Computed values

compound; symmetry; case; theory; remark; depth of the valence band edge below the water oxidation level at pH 7 with the HSE06 hybrid functional [eV]
AsP3S6; No. 11; (001) slab; band alignment (HSE06, as a correction to r2SCAN+rVV10); about 0.5 eV less on a face of like energy; 0.94
BaSrZnTeO6; No. 129; (101) slab; band alignment (HSE06, as a correction to r2SCAN+rVV10); about 1.6 eV more on a face of like energy; 0.67
MgAl2SiP4; No. 31; (010) slab, against: water; band alignment (HSE06, as a correction to r2SCAN+rVV10); about 0.3 eV less on a face of like energy; 0.73
Ba2ZnTeO6; No. 225; (111) slab, against: water; band alignment (HSE06, as a correction to r2SCAN+rVV10); about 1.4 eV more on a face of like energy; 0.52
CdZnGe2N4; Pc; (010) surface, against: water; band alignment (HSE06, as a correction to r2SCAN+rVV10); about 0.4 eV more on a face of like energy; 1.00
KInS2; I4/mcm; (110) surface, against: water; band alignment (HSE06, as a correction to r2SCAN+rVV10); about 2.7 eV more on a face of like energy; -1.05
Li2CdSiSe4; No. 121; (001) slab, against: water; band alignment (HSE06, as a correction to r2SCAN+rVV10); about 1.3 eV more on a face of like energy; -0.07
(NH4)2ThW6(HS3)2(S2)4S2Cl12; No. 2; (10-1) slab, against: water; band alignment (HSE06, as a correction to r2SCAN+rVV10); about 0.8 eV more on a face of like energy; 0.61